HSE06 on r2SCAN geometries gives a Ga atom (bonded to 5 O; 2.96 Å from the defect) at interstitial H (charge +1; as a hydroxyl; nearest metals Zn at 2.3 Å, Ga at 2.4 Å, Zn at 2.8 Å, Ga at 3.0 Å and Ga at 3.1 Å) in amorphous gallium zinc oxide with an atomic Ga:Zn ratio of 2:1 (remark: such values missed their lab check; a learned potential made the glass) a ⁷¹Ga quadrupole coupling C_Q (eQV_zz/h) of -11.7 MHz. r²SCAN predicts that a Ga atom (bonded to 4 O at 1.81 to 1.91 Å) in In-Ga-Zn oxide (amorphous, 1:4:1 metal atomic ratio) (defect-free, melt-quenched sample 5) (remark: such values missed their lab check; a learned potential made the glass) has a ⁷¹Ga quadrupole coupling C_Q (eQV_zz/h) of 19.0 MHz and a quadrupolar asymmetry parameter η$_Q$ of 0.65. LAK on r2SCAN geometries gives a Ga atom (bonded to 4 O; 3.45 Å from the defect) at an O vacancy holding two H (charge +2; as one H on metal and a hydroxyl; the missing O was bonded to 3 Ga; nearest metals Ga at 1.7 Å, Ga at 2.1 Å, Ga at 2.9 Å, Ga at 3.3 Å and Ga at 3.4 Å) in amorphous Ga2O3 (remark: such values missed their lab check; a learned potential made the glass; the sign means little, as η is near 1) a ⁷¹Ga quadrupole coupling C_Q (eQV_zz/h) of -19.5 MHz. r²SCAN gives a Ga atom (bonded to 4 O; 3.56 Å from the defect) at an O vacancy (charge +2; the missing O was bonded to 1 In, 1 Ga and 1 Zn; nearest metals Ga at 2.4 Å, In at 2.5 Å, Zn at 2.6 Å, Ga at 2.8 Å and Zn at 3.3 Å) in reduced-density amorphous InGaZnO$_4$ (ρ = 5.24 g cm⁻³) (remark: such values missed their lab check; a learned potential made the glass) a ⁷¹Ga quadrupole coupling C_Q (eQV_zz/h) of 16.4 MHz and a quadrupolar asymmetry parameter η$_Q$ of 0.76. r²SCAN gives a Ga atom (bonded to 4 O; 3.33 Å from the defect) at an O vacancy holding one H (charge -1; as H on metal; the missing O was bonded to 1 In and 2 Ga; nearest metals Ga at 1.9 Å, In at 2.0 Å, Ga at 2.5 Å, Zn at 2.7 Å and In at 3.1 Å) in In-Ga-Zn oxide (amorphous, 1:2:1 metal atomic ratio) (remark: such values missed their lab check; a learned potential made the glass; metals trap two of the electrons, and in HSE06 such forms are almost never as stable as charge +1; includes a lasting rearrangement of the glass) a ⁷¹Ga quadrupole coupling C_Q (eQV_zz/h) of 18.4 MHz and a quadrupolar asymmetry parameter η$_Q$ of 0.66. r²SCAN predicts that a Ga atom (bonded to 5 O at 1.84 to 2.00 Å) in amorphous In-Ga oxide (In:Ga = 1:1) (defect-free, quenched sample 5) (remark: such values missed their lab check; a learned potential made the glass) has a ⁷¹Ga quadrupole coupling C_Q (eQV_zz/h) of 7.7 MHz and a quadrupolar asymmetry parameter η$_Q$ of 0.28. r²SCAN predicts that a Ga atom (bonded to 5 O; 3.62 Å from the defect) at an O vacancy holding one H (charge -1; as H on metal; the missing O was bonded to 1 In, 1 Ga and 1 Zn; nearest metals In at 1.8 Å, Zn at 2.1 Å, Ga at 2.3 Å, In at 3.2 Å and In at 3.3 Å) in In-Ga-Zn oxide (amorphous, 2:3:1 metal atomic ratio) (remark: such values missed their lab check; a learned potential made the glass; it may ionize in a larger cell; metals trap two of the electrons, and in HSE06 such forms are almost never as stable as charge +1; includes a lasting rearrangement of the glass) has a ⁷¹Ga quadrupole coupling C_Q (eQV_zz/h) of 22.3 MHz and a quadrupolar asymmetry parameter η$_Q$ of 0.78. LAK on r2SCAN geometries gives a Ga atom (bonded to 5 O; 3.89 Å from the defect) at an O vacancy holding one H (charge -1; as H on metal; the missing O was bonded to 4 In; nearest metals In at 2.1 Å, In at 2.2 Å, In at 2.3 Å, In at 2.4 Å and Ga at 2.7 Å) in amorphous In-Ga oxide (In:Ga = 2:1) (remark: such values missed their lab check; a learned potential made the glass; it may ionize in a larger cell; metals trap two of the electrons, and in HSE06 such forms are almost never as stable as charge +1) a ⁷¹Ga quadrupole coupling C_Q (eQV_zz/h) of -10.8 MHz. HSE06 on r2SCAN geometries predicts that a Ga atom (bonded to 4 O; 3.38 Å from the defect) at an O vacancy with one H 2.8 Å away (charge -1; as H on metal; the missing O was bonded to 2 In, 1 Ga and 1 Zn; the metals nearest to the vacant site are In at 1.5 Å, In at 2.1 Å, Zn at 2.2 Å, Ga at 2.2 Å and Ga at 3.4 Å) in In-Ga-Zn oxide (amorphous, 3:1:2 metal atomic ratio) (remark: such values missed their lab check; a learned potential made the glass; metals trap two of the electrons, and in HSE06 such forms are almost never as stable as charge +1) has a ⁷¹Ga quadrupole coupling C_Q (eQV_zz/h) of 23.5 MHz. HSE06 on r2SCAN geometries predicts that a Ga atom (bonded to 5 O; to 6 O without the defect; 3.68 Å from the defect) at an O vacancy (charge 0; the missing O was bonded to 3 Ga; nearest metals Ga at 1.5 Å, Ga at 1.5 Å, Ga at 2.4 Å, Ga at 2.9 Å and Ga at 3.3 Å) in amorphous gallium zinc oxide with an atomic Ga:Zn ratio of 5:1 (remark: such values missed their lab check; a learned potential made the glass) has a ⁷¹Ga quadrupole coupling C_Q (eQV_zz/h) of -20.8 MHz. r²SCAN gives a Ga atom (bonded to 5 O; 2.67 Å from the defect) at interstitial H (charge -1; as a hydroxyl; nearest metals Zn at 2.6 Å, Ga at 2.7 Å, In at 2.7 Å, In at 2.7 Å and Zn at 3.1 Å) in In-Ga-Zn oxide (amorphous, 2:1:1 metal atomic ratio) (remark: such values missed their lab check; a learned potential made the glass; it may ionize in a larger cell; metals trap two of the electrons, and in HSE06 such forms are almost never as stable as charge +1) a ⁷¹Ga quadrupole coupling C_Q (eQV_zz/h) of 14.6 MHz and a quadrupolar asymmetry parameter η$_Q$ of 0.45. r²SCAN gives a Ga atom (bonded to 4 O at 1.81 to 1.94 Å) in amorphous indium gallium oxide with an atomic In:Ga ratio of 1:5 (defect-free, melt-quenched sample 7) (remark: such values missed their lab check; a learned potential made the glass) a ⁷¹Ga quadrupole coupling C_Q (eQV_zz/h) of 16.8 MHz and a quadrupolar asymmetry parameter η$_Q$ of 0.71. r²SCAN gives a Ga atom (bonded to 4 O at 1.82 to 1.88 Å) (the higher in coupling of 2 such) in amorphous indium gallium oxide with an atomic In:Ga ratio of 1:2 (defect-free, melt-quenched sample 8) (remark: such values missed their lab check; a learned potential made the glass) a ⁷¹Ga quadrupole coupling C_Q (eQV_zz/h) of 13.5 MHz and a quadrupolar asymmetry parameter η$_Q$ of 0.29. HSE06 on r2SCAN geometries gives a Ga atom (neighbours O at 1.81, 1.88 and 1.92 Å; H at 1.53 Å; nearest metal Zn at 2.75 Å; 1.53 Å from the defect) at an O vacancy with two H 2.1 and 4.1 Å away (charge +2; as one H on metal and a hydroxyl; the missing O was bonded to 1 In and 2 Ga; the metals nearest to the vacant site are Ga at 2.4 Å, In at 2.5 Å, Ga at 2.6 Å, In at 3.2 Å and In at 3.3 Å) in In-Ga-Zn oxide (amorphous, 3:2:1 metal atomic ratio) (remark: such values missed their lab check; a learned potential made the glass) a ⁷¹Ga quadrupole coupling C_Q (eQV_zz/h) of -34.1 MHz and a quadrupolar asymmetry parameter η$_Q$ of 0.72. LAK on r2SCAN geometries predicts that a Ga atom (bonded to 5 O; to 4 O without the defect; 2.76 Å from the defect) at interstitial H (charge -1; as a hydroxyl; nearest metals Zn at 2.3 Å, In at 2.6 Å, Ga at 2.8 Å, In at 2.9 Å and Zn at 3.0 Å) in In-Ga-Zn oxide (amorphous, 5:1:3 metal atomic ratio) (remark: such values missed their lab check; a learned potential made the glass; it may ionize in a larger cell; metals trap two of the electrons, and in HSE06 such forms are almost never as stable as charge +1) has a ⁷¹Ga quadrupole coupling C_Q (eQV_zz/h) of 9.7 MHz. HSE06 on r2SCAN geometries predicts that a Ga atom (bonded to 4 O; 2.44 Å from the defect) at an O vacancy with one H 2.2 Å away (charge -1; as H on metal; the missing O was bonded to 2 In and 2 Ga; the metals nearest to the vacant site are In at 1.5 Å, Zn at 1.7 Å, In at 2.3 Å, Ga at 2.8 Å and Ga at 3.7 Å) in In-Ga-Zn oxide (amorphous, 4:2:3 metal atomic ratio) (remark: such values missed their lab check; a learned potential made the glass; metals trap two of the electrons, and in HSE06 such forms are almost never as stable as charge +1) has a ⁷¹Ga quadrupole coupling C_Q (eQV_zz/h) of 20.4 MHz. r²SCAN gives a Ga atom (bonded to 4 O; 3.60 Å from the defect) at an O vacancy with one H 2.3 Å away (charge -1; as H on metal; the missing O was bonded to 1 Ga and 3 Zn; the metals nearest to the vacant site are Ga at 1.5 Å, Zn at 1.7 Å, Zn at 1.7 Å, Zn at 2.6 Å and In at 3.4 Å) in In-Ga-Zn oxide (amorphous, 1:3:6 metal atomic ratio) (remark: such values missed their lab check; a learned potential made the glass; metals trap two of the electrons, and in HSE06 such forms are almost never as stable as charge +1) a ⁷¹Ga quadrupole coupling C_Q (eQV_zz/h) of -11.8 MHz and a quadrupolar asymmetry parameter η$_Q$ of 0.80. HSE06 on r2SCAN geometries gives a Ga atom (bonded to 4 O; 3.45 Å from the defect) at an O vacancy (charge +2; the missing O was bonded to 1 Ga and 2 Zn; nearest metals Zn at 2.5 Å, Zn at 2.5 Å, Ga at 2.8 Å, Ga at 3.1 Å and Ga at 3.4 Å) in amorphous gallium zinc oxide with an atomic Ga:Zn ratio of 1:1 (remark: such values missed their lab check; a learned potential made the glass; includes a lasting rearrangement of the glass) a ⁷¹Ga quadrupole coupling C_Q (eQV_zz/h) of 17.9 MHz.